Computed values

compound; system; theory; remark; result
antipolar Pbca phase of Hf₀.₅Zr₀.₅O₂ with Ca and Ta substituted on 6.25% and 12.5% of the cation sites, respectively; cell and ions relaxed to zero stress, single Hf₁₃Zr₁₃Ta₄Ca₂O₆₄ SQS cell; r2SCAN+rVV10; -; "average effective coordination number of Ta 6.6; average bond length lav of Ta 2.045 angstrom; average effective coordination number of Hf 6.8; average bond length lav of Hf 2.133 angstrom; average effective coordination number of Zr 6.7; average bond length lav of Zr 2.143 angstrom"
TiO₂-terminated tetragonal SrTiO₃ (001), originally clean, after adsorbing 2.5 HBr per square nanometre; 1.21 nm² supercell; r2SCAN+rVV10; a rebuilt layer, which a real surface needn't reach; "initial mean Bader charge of surface Ti later bonded to 1 added Br 2.29 e; q_Ti from Bader analysis, averaged over surface Ti with 1 bonded added Br, after modification 2.24 e; average initial length of the Ti–O back bonds left unbroken by the modification, for surface Ti atoms that bond to 1 added Br 1.927 angstrom; mean d(Ti–O) of intact back bonds, post-modification, surface Ti with 1 added Br 1.949 angstrom"
amorphous In-Ga-Zn oxide (In:Ga:Zn = 4:1:1); "O atom (bonded to 4 In; 3.92 Å from the defect) at an O vacancy holding one H (charge +1; as H on metal; the missing O was bonded to 3 In; nearest metals In at 2.1 Å, In at 2.2 Å, In at 2.9 Å, In at 3.7 Å and In at 3.7 Å)"; r2SCAN meta-GGA; "such values missed their lab check; a learned potential made the glass"; "¹⁷O quadrupolar coupling constant C_Q 4.46 MHz; EFG asymmetry parameter η 0.57"
reaction CoCp(CO)2* → Co(cyclo[CCHCHCHCH])(CO)2* + H* on Si-terminated CoSi2(111) precovered with 3.4 (Cp) per nm²; supercell area of 1.49 nm²; harmonic transition-state theory on RPBE//rev-vdW-DF2; "the barrier may be far too high, as the path may not begin at the reactant's lowest pose; the surface itself rearranges; the layer rearranges into a higher form than its reference, and a lower one may exist; the search may have missed a lower arrangement of the layer; may be too fast, as any rise to the separated fragments isn't counted"; common logarithm of the reaction probability per surface collision from the gas phase at 300 °C, layer blocking not included -40.8